Computed values

| compound | symmetry | theory | result |
|---|---|---|---|
| WPt9Zn2 intermetallic | P4/mmm | DFT (r2SCAN) | W 5d PDOS at E_F (states/eV/W atom) 0.70; Pt 5d PDOS at E_F (states/eV/Pt atom) 0.65; Zn 3d PDOS at E_F (states/eV/Zn atom) 0.008 |
| terbium ruthenium germanide (Tb2RuGe2) | C2/m | DFT (r2SCAN) | Tb 5d PDOS at E_F (states/eV/Tb atom) 0.73; Ru 4d PDOS at E_F (states/eV/Ru atom) 0.66; Ge 4s PDOS at E_F (states/eV/Ge atom) 0.018; Ge 4p PDOS at E_F (states/eV/Ge atom) 0.23 |
| YBi2IrO8 | Cmmm | DFT (r2SCAN) | Y 4d PDOS at E_F (states/eV/Y atom) 0.034; Bi 6s PDOS at E_F (states/eV/Bi atom) 0.21; Bi 6p PDOS at E_F (states/eV/Bi atom) 0.021; Ir 5d PDOS at E_F (states/eV/Ir atom) 0.42; O 2p PDOS at E_F (states/eV/O atom) 0.18 |
| Sc2MgSiC | P4/mmm | DFT (r2SCAN) | Sc 3d PDOS at E_F (states/eV/Sc atom) 0.15; Si 3p PDOS at E_F (states/eV/Si atom) 0.070; C 2p PDOS at E_F (states/eV/C atom) 0.044 |
| Ca5Mg2Ga intermetallic | Pbam | DFT (r2SCAN) | Ca 3d PDOS at E_F (states/eV/Ca atom) 0.64; Ga 4s PDOS at E_F (states/eV/Ga atom) 0.019; Ga 4p PDOS at E_F (states/eV/Ga atom) 0.72 |
| TaRu3Al2 | P4/mmm | DFT (r2SCAN) | Ta 5d PDOS at E_F (states/eV/Ta atom) 0.20; Ru 4d PDOS at E_F (states/eV/Ru atom) 0.41; Al 3p PDOS at E_F (states/eV/Al atom) 0.13 |
| Gd2Co2Al intermetallic | Immm | DFT (r2SCAN) | Gd 5d PDOS at E_F (states/eV/Gd atom) 0.59; Gd 4f PDOS at E_F (states/eV/Gd atom) 0.030; Co 3d PDOS at E_F (states/eV/Co atom) 0.74; Al 3p PDOS at E_F (states/eV/Al atom) 0.59 |
| Mg2CuIn8 intermetallic | P4/mmm | DFT (r2SCAN) | Cu 3d PDOS at E_F (states/eV/Cu atom) 0.10; In 5s PDOS at E_F (states/eV/In atom) 0.13; In 5p PDOS at E_F (states/eV/In atom) 0.33 |
| SmIrIn intermetallic | P-62m | DFT (r2SCAN) | Sm 5d PDOS at E_F (states/eV/Sm atom) 0.69; Ir 5d PDOS at E_F (states/eV/Ir atom) 0.53; In 5s PDOS at E_F (states/eV/In atom) 0.049; In 5p PDOS at E_F (states/eV/In atom) 0.65 |
| Cu2Au3Al2 | C2/m | DFT (r2SCAN) | Cu 3d PDOS at E_F (states/eV/Cu atom) 0.095; Au 5d PDOS at E_F (states/eV/Au atom) 0.076; Al 3p PDOS at E_F (states/eV/Al atom) 0.34 |
| Ti2FeRh | P4/mmm | DFT (r2SCAN) | Ti 3d PDOS at E_F (states/eV/Ti atom) 0.63; Fe 3d PDOS at E_F (states/eV/Fe atom) 0.40; Rh 4d PDOS at E_F (states/eV/Rh atom) 0.33 |
| yttrium nickel iridium phosphide (Y2Ni3IrP4) | P-4m2 | DFT (r2SCAN) | Y 4d PDOS at E_F (states/eV/Y atom) 0.34; Ni 3d PDOS at E_F (states/eV/Ni atom) 0.45; Ir 5d PDOS at E_F (states/eV/Ir atom) 0.90; P 3p PDOS at E_F (states/eV/P atom) 0.22 |
| Ba3Ag2Ga9 intermetallic | Immm | DFT (r2SCAN) | Ba 5d PDOS at E_F (states/eV/Ba atom) 0.34; Ag 4d PDOS at E_F (states/eV/Ag atom) 0.049; Ga 4s PDOS at E_F (states/eV/Ga atom) 0.041; Ga 4p PDOS at E_F (states/eV/Ga atom) 0.27 |
| Sc2InAl intermetallic | P4/mmm | DFT (r2SCAN) | Sc 3d PDOS at E_F (states/eV/Sc atom) 0.81; In 5s PDOS at E_F (states/eV/In atom) 0.012; In 5p PDOS at E_F (states/eV/In atom) 0.20; Al 3p PDOS at E_F (states/eV/Al atom) 0.17 |
| Ba2Rh4Sb3As | P-4m2 | DFT (r2SCAN) | Ba 5d PDOS at E_F (states/eV/Ba atom) 0.42; Rh 4d PDOS at E_F (states/eV/Rh atom) 0.61; Sb 5s PDOS at E_F (states/eV/Sb atom) 0.032; Sb 5p PDOS at E_F (states/eV/Sb atom) 0.44; As 4s PDOS at E_F (states/eV/As atom) 0.047; As 4p PDOS at E_F (states/eV/As atom) 0.27 |
| NbPd8 intermetallic | I4/mmm | DFT (r2SCAN) | Nb 4d PDOS at E_F (states/eV/Nb atom) 0.43; Pd 4d PDOS at E_F (states/eV/Pd atom) 0.57 |